Simulation summary

Calculations on Al(CH3CH(CH2)CH3)2(dmap) adsorbed on Al/Cu-terminated θ-CuAl2(101) (dmap: 1-dimethylamino-2-propoxide) with rev-vdW-DF2 (remark: this method missed its lab check) yield an adsorption energy (negative if bound) of -1.69 eV and a formation energy (against Al(s), CH4(g), H2O(g), NH3(g) and H2(g)) of 6.39 eV.
With HSE06 ΔSCF, we obtain for a C atom (bonded to 3 Si at 1.79 to 1.80 Å; 2.0 Å from the defect's centre; 5.9 Å into the 4H-SiC from the interface at the C face (000-1) of 4H-SiC) at a Si vacancy (charge -2; spin moment 2 μB; 3.8 Å into the 4H-SiC from the interface at the C face (000-1) of 4H-SiC) in a stack of SiO2 on the polar faces of 4H-SiC (remark: atoms' shifts narrowly missed their lab check; one small model of the interface; the mean of any spin-split line) a core-level C 1s binding-energy shift (relative to the same atom without the defect) of -2.62 eV.
Calculations on an O atom (bonded to 3 In and 1 Ga; 2.36 Å from the defect) at an O vacancy (charge +2; the missing O was bonded to 1 In and 2 Ga; nearest metals Ga at 2.2 Å, Ga at 2.3 Å, In at 2.5 Å, Ga at 2.8 Å and Ga at 3.6 Å) in amorphous In-Ga oxide (In:Ga = 1:1) with r²SCAN (remark: such values missed their lab check; a learned potential made the glass; the sign means little, as η is near 1) yield a quadrupole coupling C_Q of ¹⁷O of 3.41 MHz and a field-gradient asymmetry η of 0.97.
With r2SCAN ΔSCF, we obtain for an In atom (with a share of the trapped electrons; neighbours O at 2.12, 2.15, 2.18 and 2.20 Å; nearest metal In at 2.77 Å; 4.55 Å from the defect) at interstitial H (charge -1; as a hydroxyl; nearest metals In at 2.5 Å, Zn at 2.5 Å, In at 2.6 Å, In at 2.7 Å and In at 3.0 Å) in amorphous indium-zinc oxide (2:1 In:Zn) (remark: not checked against measurements; a learned potential made the glass; it may ionize in a larger cell; metals trap two of the electrons, and in HSE06 such forms are almost never as stable as charge +1; without the cell's charged background, about 0.2 eV higher per unit of positive charge) a core-level In 3d binding-energy shift (relative to its element's mean in the defect-free film) of -0.50 eV.
With optB88-vdW//rev-vdW-DF2, we obtain for CCCHCHO* dissociation to CCCHCO* + H* at the (100) surface of rhodium (remark: not checked against measurements) a reaction energy (each species adsorbed separately) of 0.06 eV.
Calculations on the transition state in the aqueous cleavage of the Si-C bond of Si(OH)3-CH3 (a cluster model of a low-k organosilicate) by water (2 further explicit waters, in pure water, direct path with no adduct; at this point: Si-O forms, Si-C breaks and 3 H transfers) with B3LYP-D4/C-PCM yield a Si-C distance (bond to the leaving group) of 2.072 Å, a magnitude of the imaginary frequency of 1313 cm-1, a Si-O distance (forming bond) of 1.762 Å and an angle between the forming bond and the bond to the leaving group of 88 degrees.
With r²SCAN, we obtain for an O atom (bonded to 3 Ga; 3.63 Å from the defect) at interstitial H (charge -1; as a hydroxyl; nearest metals Ga at 2.3 Å, Ga at 2.3 Å, Ga at 2.4 Å, Ga at 2.5 Å and Ga at 2.9 Å) in amorphous-phase Ga2O3 (remark: not checked against measurements; a learned potential made the glass; metals trap two of the electrons; includes a lasting rearrangement of the glass; without the cell's charged background, about 0.2 eV higher per unit of positive charge; with the core hole its sign may differ) an initial-state O 1s binding-energy shift (relative to its element's mean in the defect-free film) of 0.24 eV and an initial-state O 1s binding-energy shift (relative to the same atom without the defect) of 0.09 eV.
With HSE06, we obtain for a substitutional Ge impurity at the La site next to a vacant La site (Ge_La–Va_La) in hexagonal lanthana (charge -1, spin 1/2, about C1 symmetry, nucleus: La with 7 O at 2.28 to 2.88 Å, 2.88 Å from the atom with the most spin) (remark: this charge is never the stable one; the isotropic part lacks core polarization) an isotropic ¹³⁹La hyperfine coupling a of -12.8 MHz and an axial ¹³⁹La hyperfine coupling b (A∥ = a + 2b) of 0.70 MHz.
Calculations on an added Zr atom in Zr4Al3 [P6/mmm, no. 191] (having taken the site of one Al, which it pushed off) with r2SCAN + defect scattering theory (remark: not checked against measurements; less reliable, as a host atom has left its site) yield a residual resistivity in the dilute limit (averaged over directions) of 89.8 μΩ cm per at.%, a residual resistivity in the dilute limit (along a) of 115 μΩ cm per at.% and a residual resistivity in the dilute limit (along c) of 39.8 μΩ cm per at.%.
With r²SCAN, we obtain for an interstitial H atom (H_i) in bromellite (beryllia) (net spin 1 μB at charge 0 and 0 μB at charge -1) (remark: one charge is never the lowest (negative U); this method missed its lab check) a transition level above valence band (0/-1) of 4.04 eV and a transition level below conduction band (0/-1) of 4.52 eV.
With r2SCAN+rVV10, we obtain for the reaction N-H* + N-Ti(NH2)3* → (N)2Ti(NH2)2* + NH3 (condensation; following N-H* + TiCl4 → N-TiCl3* + HCl and then N-TiCl3* + NH3 → N-TiCl2(NH2)* + HCl and then N-TiCl2(NH2)* + NH3 → N-TiCl(NH2)2* + HCl and then N-TiCl(NH2)2* + NH3 → N-Ti(NH2)3* + HCl; the grafted Ti is bonded to one NH and one NH2 of the surface) on AlN(10-10) with NH2 and H coadsorbed on all surface Al and N sites, respectively (one per site) (0.93 nm² cell) (remark: not checked against measurements) an activation barrier of 0.37 eV and a reverse barrier (from the adsorbed products) of 0.50 eV.
With r²SCAN, we obtain for an O atom (bonded to 1 In, 2 Ga and 1 Zn; 3.97 Å from the defect) at interstitial H (charge -1; as a hydroxyl; nearest metals Zn at 2.4 Å, Ga at 2.4 Å, In at 2.7 Å, Zn at 2.8 Å and Zn at 2.8 Å) in amorphous mixed oxide of indium, gallium and zinc in the atomic proportions 1:3:2 (remark: not checked against measurements; a learned potential made the glass; metals trap two of the electrons, and in HSE06 such forms are almost never as stable as charge +1; without the cell's charged background, about 0.2 eV higher per unit of positive charge; with the core hole its sign may differ) an initial-state O 1s binding-energy shift (relative to its element's mean in the defect-free film) of 0.28 eV and an initial-state O 1s binding-energy shift (relative to the same atom without the defect) of 0.14 eV.
With r²SCAN, we obtain for an O vacancy near an interface of the HfO2/SiO2/Si(110) stack (0.1 Å into the amorphous HfO2 from interface 2, the first interface of SiO2 with HfO2, total charge +1, reaction: H in the O vacancy → the vacancy + H on a nearby anion) (remark: one path at one site in one model; an end point may not be fully relaxed; the path dips below its end; not checked against measurements) a reverse barrier of 1.05 eV and a reaction energy (final less initial state) of 2.43 eV.
With RPBE on r2SCAN geometries, we obtain for the recoil ejection of B from the surface of self-supported h-BN sheet one atomic layer thick (kick 25° from the outward normal at a random open azimuth to the B atom, which has 3 B-N bonds to the surface and is outermost, 4.06 nm² cell at 0 K) (remark: not checked against measurements) a frozen-atom removal energy (to take neutral B far away with every atom frozen) of 15.95 eV.
With DD-PBE0 on r2SCAN geometries, we obtain for Ag interstitial in a-HfSiO4 (charge +2, Fermi level at mid-gap, mean over cells' lowest sites) (remark: not checked against measurements; a learned potential made the glass) a solution energy (against a free Ag atom) of 0.25 eV.
With PBE0-D3(BJ)//ωB97X-D3(BJ), we obtain for gaseous TeCl(OtBu) (name: (tert-butoxo)chlorotellurium) (remark: not checked against measurements) a vertical ionization energy of 8.12 eV, an adiabatic ionization energy of 7.98 eV, a vertical electron affinity of 0.40 eV, an adiabatic electron affinity of 1.95 eV and an anion vertical detachment energy of 3.14 eV.